formula	symmetry	system	theory	remark	result	experimental value
Cs₂I₄O₁₁	P2₁/c, #14	point defect V_{O}, crystallographic site 4e, x/a = 0.4, y/b = 0.03, z/c = 0.61	HSE06 hybrid DFT	-	transition level above valence band (+2/0) 1.86 eV; transition level below conduction band (+2/0) 2.47 eV	-
Mn₃Si	Pmmn, #59	(010) face, terminated by a half-occupied layer of MnSi over 2 Mn	r2SCAN meta-GGA	-	surface energy 1.82 J/m2	-
Cu₃As₂O₈	P1̄, #2	(001) face, terminated by 2 O over Cu, from the bulk band edges	HSE06 hybrid DFT	-	electron affinity 4.25 eV	-
Ti₄C₃N	R3̄m, #166	(011̄8) face, terminated by Ti₄C₃N over Ti₄C₃N	r2SCAN meta-GGA	-	tensile surface stress averaged over directions 3.5 N/m	-
Sr₅Ge₂N₆	C2/c, #15	point defect O_{N}, 8f position, fractional coordinates 0.06, 0.46, 0.37, with the compound's decomposition products as reservoirs	r2SCAN with HSE06 band edges	-	formation energy with Fermi level at valence band top (charge +1) -0.65 eV; formation energy with Fermi level at valence band top (charge 0) 1.85 eV; formation energy with Fermi level at valence band top (charge -1) 4.75 eV	-
ZrSr₂Te₄	Pbam, #55	(010) face, terminated by Te over Zr, from the bulk band edges	r2SCAN+rVV10	-	electron affinity 4.86 eV	-
ordered Hf₀.₅Zr₀.₅O₂	Pc, #7	(Ga_{Hf}–Sc_{Hf}) defect complex, ordered mixed crystal	HSE06 hybrid DFT	-	metastable transition level above valence band (-1/-2) 1.15 eV; metastable transition level below conduction band (-1/-2) 4.44 eV; metastable transition level above valence band (-2/-3) 5.54 eV; metastable transition level below conduction band (-2/-3) 0.04 eV	-
monoclinic HfO₂	-	(N_{O}–Sc_{Hf}) defect complex	r2SCAN meta-GGA	the host may rearrange around N_O(+3)	binding energy (positive if they attract) (N_O(+3) + Sc_Hf(-1) → N_O–Sc_Hf(+2)) 1.30 eV	-
2H-MoS₂	P6₃/mmc, #194	(O_{S}–P_{S}) defect complex	HSE06 hybrid DFT	-	binding energy (positive if they attract) (Fermi level at the valence band's top) 0.11 eV; binding energy (positive if they attract) (Fermi level at mid-gap) -0.02 eV; binding energy (positive if they attract) (Fermi level at the conduction band's bottom) -0.02 eV; binding energy (positive if they attract) (between neutral defects) 0.11 eV	-
In₄Bi₂S₉	P3̄c1, #165	point defect Sn_{Bi}	HSE06 hybrid DFT	further charges may be stable	transition level above valence band (+1/-1) 1.22 eV; transition level below conduction band (+1/-1) 0.73 eV	-
AlICl₆	P2₁, #4	point defect Clᵢ, μ_i fixed by the host's decomposition phases	r2SCAN+rVV10 with HSE06 band edges	From another starting structure this defect rearranged the whole cell, so a lower form exists, its energies are upper limits, and its levels may be wrong	formation energy with Fermi level at valence band top (charge +1) -0.02 eV; formation energy with Fermi level at valence band top (charge 0) 1.22 eV; formation energy with Fermi level at valence band top (charge -1) 2.72 eV	-
Pd₁₃B₂	P1̄, #2	(103) face, terminated by Pd₁₃B₂ over Pd₁₃B₂	r2SCAN meta-GGA	-	surface energy 1.59 J/m2	-
LiZnPO₄·H₂O	Pna2₁, #33	(110) face, terminated by a half-occupied layer of Li₂H₄ over O, from the bulk band edges	r2SCAN meta-GGA	-	ionization energy 7.08 eV	-
ordered Sn₀.₇₅Ge₀.₂₅	P4̄m2, #115	(101) face, terminated by a half-occupied layer of Sn over SnGe and, on the other side, terminated by a half-occupied layer of Sn over Sn and SnGe	r2SCAN meta-GGA	-	mean surface energy 0.77 J/m²; mean tensile surface stress averaged over directions 0.9 N/m	-
Nb₀.₂₅Cr₀.₇₅	Im3̄m, #229	statistically disordered mixed crystal	r2SCAN meta-GGA	-	mixing energy 163.3 meV/atom; interaction parameter 0.871 eV per shared site; density 7.18 g/cm³; volume above Vegard's law 1.7 %	-
Pb₀.₅Y₀.₅Te	Fm3̄m, #225	statistically disordered mixed crystal	r2SCAN+rVV10	The cell didn't keep the structure that is given, since its atoms moved up to 2.0 Å from their sites, so its values are those of a distorted form	mean lengths of the given structures bonds (Pb–Te) 3.59 Å; mean lengths of the given structures bonds (Y–Te) 3.16 Å	-
Ag₂SrBaTe₂F₂	P4mm, #99	point defect Hᵢ	r2SCAN with HSE06 band edges	-	transition level above valence band (+1/-1) 1.14 eV; transition level below conduction band (+1/-1) 1.14 eV	-
alpha-Si₃N₄	-	vanadium-on-Si substitution, Wyckoff position 6c at (0.08, 0.51, 0)	HSE06 hybrid DFT	-	transition level above valence band (+1/0) 1.30 eV; transition level below conduction band (+1/0) 4.84 eV; transition level above valence band (0/-1) 2.69 eV; transition level below conduction band (0/-1) 3.44 eV; transition level above valence band (-1/-2) 5.58 eV; transition level below conduction band (-1/-2) 0.55 eV	-
IrRu₇O₁₆	Immm, #71	Cu as a dilute alloying solute	r2SCAN meta-GGA	it replaces Ru; with a chemical potential of -1.38 eV for the replaced atom	heat of solution from its element 0.28 eV	-
Ti₄PtS₈	C2/m, #12	(001) face, terminated by 2 S over 2 Ti	r2SCAN meta-GGA	-	work function 5.71 eV	-
ordered Ga₀.₂₅Al₀.₇₅N	Cm, #8	point defect Hᵢ	DD-RSH-CAM	-	transition level above valence band (+1/-1) 3.58 eV; transition level below conduction band (+1/-1) 2.07 eV	-
BeZn₃Se₄	I4̄2m, #121	point defect Seᵢ	r2SCAN with HSE06 band edges	-	unpaired electrons (charge +2) 0.00; unpaired electrons (charge +1) 1; unpaired electrons (charge 0) 0.00; unpaired electrons (charge -2) 0.00	-
bcc Au	-	neutral point defect V_{Au}, μ_Au at the Au-rich limit	r2SCAN meta-GGA	-	unrelaxed formation energy 0.68 eV	-
monoclinic beta-MoO₃	-	(110) face, terminated by 2 O over Mo₂O₃, from the bulk band edges	HSE06 hybrid DFT	-	electron affinity 5.69 eV	MoO3 (Pnma): electron affinity 6.4 eV